The V_Si–S complex in hexagonal vanadium disilicide (P6₂22, no. 180) (S adjacent to 5 V and 7 Si, including the cost of creating the Si vacancy, relative to gas-phase S₂ and pure silicon) was studied in r²SCAN+rVV10 on rescaled r²SCAN geometries (remark: not checked against measurements), where its energy of solution ΔE_sol (ZPE not included) equals 0.03 eV and its zero-point-corrected dissolution energy (zero-point term from r²SCAN) equals 0.06 eV.
Within DFT (LDA), antipolar orthorhombic (Pbca) HfO2 with Sc on 3.12% of the cation sites and P on 3.12% of the cation sites (stress-free, one quasi-random Hf30ScPO64 cell) (remark: not checked against measurements) is found to have a ΔE vs. Pca2_1 of -5.1 meV per formula unit.
Within r²SCAN+rVV10, a shorted capacitor of polar (Pca21) Hf0.5Zr0.5O2 (001) on Ti-ended TiN(111) and under Pd(111) (8 cation planes thick, ordered alloy, rock-salt TiN and fcc Pd strained to fit the film, abrupt single-domain model, polarization counted from cubic fluorite, polarized away from the top interface, planes counted from the interface that the polarization points away from) (remark: not checked against measurements; the top electrode is strained by up to 5.4%; the film became distorted at an interface) is found to have a mean cation Bader charge q_Bader in cation plane 1 of 2.57 e, a mean cation Bader charge q_Bader in cation plane 2 of 2.67 e, a mean cation Bader charge q_Bader in cation plane 3 of 2.67 e, a mean cation Bader charge q_Bader in cation plane 4 of 2.67 e, a mean cation Bader charge q_Bader in cation plane 5 of 2.67 e and a mean cation Bader charge q_Bader in cation plane 6 of 2.65 e.
the aqueous cleavage of the Si-N bond of Si(OPO(OH)2)(OH)2-NHSiH3 (a cluster model of nitride in phosphoric acid) by H3PO4 with H3O⁺ (1 M pre-complexed etchant, +3 explicit H2O, associative route) was studied in PBE0-D3(BJ)/SMD//B3LYP-D4 (remark: this method missed its lab check), where its G(reactant complex) − G(separated reactants) at 25 °C equals -13.1 kJ mol⁻¹, its Gibbs free energy of the first transition state (Si-O bond formation and H transfer) relative to the separated reactants at 25 °C equals 4.2 kJ mol⁻¹, its free energy ΔG of the reaction intermediate referenced to infinitely separated reactants (adduct, 25 °C) equals -24.1 kJ mol⁻¹, its ΔG(isolated reactants → transition state 2) for cleavage of the Si–N bond at 25 °C equals 3.8 kJ mol⁻¹ and its Gibbs energy ΔG of the post-reactive complex relative to the reactants at infinite separation (25 °C) equals -82.7 kJ mol⁻¹.
A surface O atom (bonded to O and 3 Al; 3.6 Å below the adsorbate-free surface's top heavy atom) beside reacted F2 (split into 2 × F (on Al)) on non-crystalline Al₂O₃ carrying 7.2 fluorine atoms per nm² of surface (adsorption density 0.90 nm⁻²) was studied in r²SCAN on r²SCAN+rVV10 geometries (remark: one small patch, and a learned potential made the glass; the surface is metastable, as it has a lower form; other products may be lower; less sure, as electrons probably drifted into a level that the hole pulls down), where its Bader charge of O with the core hole (hole charge included) equals -0.58 e.
Within DFT-HSE06, Os at the Ga position in zinc-blende gallium monoarsenide (charge 0, spin 1/2, about C3v symmetry, nucleus: Os with 4 As at 2.38 to 2.40 Å, part of the defect and with the most spin) (remark: transition-metal guests' couplings missed their lab check; sensitive to the k-mesh; much of the isotropic part may be the PAW potential's error; the PAW potential made test molecules' isotropic parts too large; the orbital term is left out, and may be large; the isotropic part lacks core polarization; in a test radical the isotropic part was over 25% off the all-electron value) is found to have a ¹⁸⁹Os isotropic hyperfine coupling constant of -95.7 MHz.
Within r²SCAN+rVV10, the band of the symmetric Cu-N stretch of N bonded to two C and two Cu (mixed with the motion of the slab's own bonds; one mode per cell) at the reacting site after the step SiMe3(NMe2) → SiMe3* + NMe2* on clean Cu(110) surface (1.1 nm² per periodic cell) (remark: the product may have lower forms) is found to have an avg. bond length (stretching bonds) of 1.974 Å, a bond-parallel Cartesian force constant k∥ between the two bonded atoms of 5.8 eV/Å² and a relative contribution of the named vibration to the band of 38 %.
Ni at the Mg position in B1 magnesium monoxide (charge +2, atom: Mg with 6 O at 2.04 to 2.35 Å, 4.3 Å from the defect) was studied in HSE06 ΔSCF on r²SCAN geometries (remark: such values missed their lab check, which had only other elements; the frozen core may make Mg's shifts 10 to 20% too large), where its binding-energy shift of the Mg 2p photoemission peak from its position in the defect-free material equals 0.80 eV.
RhH(CO)₄* → Rh(CO)₄* + H* on Rh(111) precovered with 7.9 CO/nm² (slab cell with a surface area of 1.01 nm²) was studied in harmonic transition-state theory on r²SCAN+rVV10//rev-vdW-DF2 (remark: the same calculation in rev-vdW-DF2 missed its lab check on clean surfaces' barriers; a bond is so stretched that an adsorbate may be little more than its pieces; a ligand is bound by another atom than usual; a pose with a barely broken bond is lower; an adsorbed state may be short-lived; only an estimate, as no saddle converged; the slab's lower magnetic state isn't used; may be too fast, as any rise to the separated fragments isn't counted), where its log10 k_fwd (s⁻¹) at 200 °C equals 12.9, its log10 k_fwd (s⁻¹) at 300 °C equals 13.1 and its log10 k_fwd (s⁻¹) at 400 °C equals 13.1.
Ga on Al's site next to S on N's site in wurtzite AlN (P63mc) (charge +1) was studied in DFT-r2SCAN (remark: such values missed their lab check), where its nitrogen 1s initial-state chemical shift in binding energy, referenced to the perfect lattice and averaged over the 2 atoms in the lower-valued of 2 distinct sets lying 2.4 Å from the centre of the defect equals 0.74 eV, its N 1s BE shift vs. defect-free bulk in the initial-state approximation (single atom 2.4 Å from the defect centre, higher-valued of 2 environments at this distance) equals 0.80 eV, its initial-state N 1s core-level binding energy shift relative to the pristine crystal for an atom 3.0 Å from the defect center equals 0.45 eV, its initial-state N 1s core-level binding-energy shift relative to the perfect crystal, averaged over 2 atoms 3.8 Å from the defect center equals 0.41 eV and its initial-state N 1s core-level binding energy shift relative to the pristine crystal for an atom 5.3 Å from the defect center equals 0.68 eV.
An In atom (bonded to 4 O; to 5 O without the defect; 3.12 Å from the defect) at interstitial H (charge -1; as a hydroxyl; nearest metals Zn at 2.3 Å, In at 2.4 Å, Zn at 2.5 Å, Zn at 2.6 Å and In at 3.1 Å) in amorphous ternary oxide containing indium and zinc in a mole ratio of 1 to 2 was studied in HSE06 on r²SCAN geometries (remark: such values missed their lab check, which had only other elements; a learned potential made the glass; it may ionize in a larger cell; metals trap two of the electrons, and in HSE06 such forms are almost never as stable as charge +1; includes a lasting rearrangement of the glass), where its C_Q (e²qQ/h) of ¹¹⁵In equals 208 MHz.
Within HSE06 on r²SCAN geometries, an O atom (bonded to 1 In, 2 Ga and 1 Zn at 1.89 to 2.14 Å) in amorphous phase of In-Ga-Zn-O with 3:2:1 cation stoichiometry (defect-free, melt-quenched sample 5) (remark: such values missed their lab check; a learned potential made the glass) is found to have a nuclear quadrupole coupling constant C_Q of ¹⁷O of 2.94 MHz.
Within rev-vdW-DF2, a 2-atom Sb cluster on 4H-SiC(0001), with one H on each top Si atom (unreacted with the surface) (remark: the same calculation in r2SCAN+rVV10 missed its lab check) is found to have an E(heaped or upright) − E(flat-lying) of 0.03 eV.
The etch step (*Si)2(*SiH)Si• + IF5(g) → (*Si)2(*SiH)SiF + IF4(g) (the dangling bond taking F from IF5) on (2×1)-reconstructed Si(100) surface with each dimer atom capped by a single H (A_cell = 1.18 nm²) was studied in transition-state theory on r²SCAN+rVV10 (remark: this method missed its lab check on barriers; semilocal DFT tends to lower or remove radicals' barriers), where its common logarithm of the rate in s⁻¹ per empty site for crossing the barrier from the gas at 1 Torr and 25 °C equals 3.7, its common logarithm of the rate in s⁻¹ per empty site for crossing the barrier from the gas at 1 Torr and 250 °C equals 3.1, its common logarithm of the rate in s⁻¹ per empty site for crossing the barrier from the gas at 1 Torr and 600 °C equals 3.0, its log10 k (k in s⁻¹, reaction from the adsorbed state, 25 °C) equals 10.1, its log10 k (k in s⁻¹, reaction from the adsorbed state, 250 °C) equals 11.5 and its log10 k (k in s⁻¹, reaction from the adsorbed state, 600 °C) equals 12.3.
Within PBE0-D3(BJ)/SMD//B3LYP-D4, acid hydrolysis of the Ga–As bond in the GaAs cluster model Ga(OH)₂(H₂O)-AsH₂ by aqueous H₃O⁺ (4 extra explicit H2O, [etchant] = 1 M, hydrolysis pathway) (remark: this method missed its lab check; includes the metal's uptake of water; the metal may hold too few waters) is found to have a Gibbs energy ΔG of the post-reactive complex relative to the reactants at infinite separation (25 °C) of 2.9 kJ mol⁻¹.
Ga-doped rocksalt ZnO with Ga on 8.33% of cation sites and charge-compensating cation vacancies on 4.17% (unstressed, disorder represented by a single Zn₄₂Ga₄O₄₈ quasirandom cell) was studied in DFT (LDA), where its unit-cell parameter a equals 4.205 Å.